Calculated properties

At the DFT (r2SCAN) level, a defect pair of a Si dopant on an Al site and the Al vacancy in zinc-blende AlAs [F-43m] (Cs-symmetric defect, net charge -2) shows a Si–As separation averaged over 4 neighbours of the defect's silicon atom (64-site supercell, single-k-point sampling) of 2.404 Å and a net μ_spin of 0 Bohr magnetons.